Simulation summary

- amorphous Ga-Zn oxide (Ga:Zn = 5:1), O atom (bonded to 3 Ga at 1.90 to 1.98 Å), defect-free, quenched sample 6: DFT-r2SCAN (remark: such values missed their lab check; a learned potential made the glass) nuclear quadrupole coupling constant C_Q of ¹⁷O 3.37 MHz, EFG tensor asymmetry 0.55
- amorphous In-Ga oxide (In:Ga = 1:2), O atom (bonded to 1 In and 2 Ga; 2.63 Å from the defect) at an O vacancy holding one H (charge +1; as H on metal; the missing O was bonded to 3 Ga; nearest metals Ga at 1.7 Å, Ga at 1.9 Å, Ga at 2.2 Å, In at 3.2 Å and Ga at 3.7 Å): HSE06 on r²SCAN geometries (remark: such values missed their lab check; a learned potential made the glass; includes a lasting rearrangement of the glass) nuclear quadrupole coupling constant C_Q of ¹⁷O 5.63 MHz
- In-Ga-Zn oxide (amorphous, 1:4:1 metal atomic ratio), O atom (bonded to 3 Ga and 1 Zn at 1.96 to 2.01 Å), defect-free, quenched sample 5: HSE06 on r²SCAN geometries (remark: such values missed their lab check; a learned potential made the glass) nuclear quadrupole coupling constant C_Q of ¹⁷O -2.86 MHz
- In-Ga-Zn oxide (amorphous, 2:3:1 metal atomic ratio), O atom (bonded to 4 In; to 3 In without the defect; 3.41 Å from the defect) at an O vacancy with one H 4.2 Å away (charge -1; as H on metal; the missing O was bonded to 2 In and 2 Ga; the metals nearest to the vacant site are In at 1.6 Å, Zn at 1.8 Å, Ga at 1.9 Å, Ga at 3.1 Å and Ga at 3.6 Å): HSE06 on r²SCAN geometries (remark: such values missed their lab check; a learned potential made the glass; it may ionize in a larger cell; metals trap two of the electrons, and in HSE06 such forms are almost never as stable as charge +1) nuclear quadrupole coupling constant C_Q of ¹⁷O 2.91 MHz
- In-Ga-Zn oxide (amorphous, 3:2:1 metal atomic ratio), O atom (bonded to 2 In and 1 Ga; 3.46 Å from the defect) at interstitial H (charge -1; as a hydroxyl; nearest metals Ga at 2.3 Å, In at 2.3 Å, In at 2.6 Å, In at 2.9 Å and Ga at 2.9 Å): LAK on r²SCAN geometries (remark: such values missed their lab check; a learned potential made the glass; it may ionize in a larger cell; metals trap two of the electrons, and in HSE06 such forms are almost never as stable as charge +1) nuclear quadrupole coupling constant C_Q of ¹⁷O 4.49 MHz
- amorphous In-Ga mixed oxide with a molar In-to-Ga ratio of 2:1, O atom (bonded to 3 In and 1 Ga at 1.93 to 2.26 Å), defect-free, quenched sample 3: HSE06 on r²SCAN geometries (remark: such values missed their lab check; a learned potential made the glass) nuclear quadrupole coupling constant C_Q of ¹⁷O 2.97 MHz
- In-Ga-Zn oxide (amorphous, 1:1:2 metal atomic ratio), O atom (bonded to 1 In, 1 Ga and 1 Zn; 2.98 Å from the defect) at interstitial H (charge -1; as a hydroxyl; nearest metals Ga at 2.3 Å, Ga at 2.4 Å, In at 2.8 Å, In at 2.8 Å and Zn at 2.9 Å): LAK on r²SCAN geometries (remark: such values missed their lab check; a learned potential made the glass; it may ionize in a larger cell; metals trap two of the electrons, and in HSE06 such forms are almost never as stable as charge +1; includes a lasting rearrangement of the glass; the sign means little, as η is near 1) nuclear quadrupole coupling constant C_Q of ¹⁷O 4.22 MHz
- amorphous Ga-Zn mixed oxide with a molar Ga-to-Zn ratio of 1:1, O atom (bonded to 1 Ga and 3 Zn; 3.91 Å from the defect) at an O vacancy holding one H (charge -1; as H on metal; the missing O was bonded to 2 Ga and 1 Zn; nearest metals Ga at 1.4 Å, Ga at 2.0 Å, Zn at 2.0 Å, Ga at 3.3 Å and Ga at 3.5 Å): DFT-r2SCAN (remark: such values missed their lab check; a learned potential made the glass; metals trap two of the electrons; includes a lasting rearrangement of the glass) nuclear quadrupole coupling constant C_Q of ¹⁷O -2.99 MHz, EFG tensor asymmetry 0.39